Computed values

## RbMgAsI6 (P312)
r2SCAN+rVV10 results
in-plane electron effective mass m*_ab: 1.8 m₀
electron effective mass along c: 1.1 m₀

## monoclinic La8Zn2Sn (C2/m)
r²SCAN results
C11: 50.6 GPa
C12: 26.3 GPa
C13: 38.1 GPa
C22: 54.5 GPa
C23: 24.5 GPa
C33: 62.6 GPa

## triclinic NaB3S5 (P1)
r²SCAN results
calculated energy band gap: 2.83 eV

## cubic Sc2CuAl (Fm-3m)
r²SCAN results
ΔH_f: -0.35 eV/atom

## monoclinic K4Mn2O7 (C2/m)
r2SCAN+U shifted to the HSE06 gap results
direct optical absorption onset E_onset at 1 μm⁻¹: 3.12 eV
calculated absorption threshold measured from the band-gap energy: 0.05 eV
direct optical absorption onset E_onset at 10 μm⁻¹: 4.02 eV
absorption coefficient at 589 nm from direct transitions: 0.00 per μm
theoretical maximum power conversion efficiency of a 0.5 μm thick solar cell from direct absorption: 2.1 %

## tetragonal Pd9Ga2Te (P4/mmm)
r²SCAN results
Pd 4d contribution to N(E_F) in states per eV per Pd atom: 0.71
Ga 4s contribution to N(E_F) in states per eV per Ga atom: 0.13
Ga 4p contribution to N(E_F) in states per eV per Ga atom: 0.085
Te 5s contribution to N(E_F) in states per eV per Te atom: 0.048
Te 5p contribution to N(E_F) in states per eV per Te atom: 0.61

## triclinic BaAgW2O8 (P-1)
r²SCAN results
C44: 33.6 GPa
C55: 36.5 GPa
C66: 45.2 GPa
C14: 13.7 GPa
C15: -16.9 GPa
C16: -9.7 GPa

## cubic Sr2AgSb (Fm-3m)
HSE results
calculated energy band gap: 0.28 eV

## tetragonal Ba2AuBi (P4/mmm)
r2SCAN+rVV10 results
calculated energy band gap: 0.00 eV

## hexagonal Rh3Sn (P6_3/mmc)
r²SCAN results
DOS at E_F: 0.79 per eV per atom

## 0D cesium antimony iodide
r2SCAN+rVV10 results
basal-plane hole effective mass: 1.5 m₀
c-axis hole mass m_h,c: 1.3 m₀

## triclinic C26H18N4 (P-1)
r2SCAN+rVV10 results
electron DOS effective mass: 4.6 m₀
300 K effective density of conduction-band states N_C: 2.5e+20 per cm³
energy distance from the lowest conduction band to the next: 1.92 eV
effective mass of a hole (m*_h): 13 m₀
hole DOS effective mass: 9.4 m₀
hole effective density of states (Nv) at 300 K: 7.2e+20 per cm³